Computed values

formula, space group, case, functional, V/N [Å³ per atom]
příbramite (CuSbSe2), "Pnma, No. 62", -3% isotropic strain within the (010) plane, PW91, 24
Cu2InGaO4, "P-3m1, No. 164", -, PBEsol, 12
CoAl, "R-3m, No. 166", -2% isotropic strain within the (0001) plane, PBEsol, 12
GeSi2N4, "Pm, No. 6", -0.75% isotropic strain within the (100) plane, MACE-MPA-0 (machine-learned potential), 11
stannite Cu2CdSnS4, -, -, PBE, 22
Fe2PdNi, "P3m1, No. 156", -, PET-OMat-S (machine-learned potential), 13
Ga5InN4As2, P3m1, -, PBEsol, 15
CdGeI4, Pm, -0.75% uniaxial strain along [010], PBE+D3(BJ), 35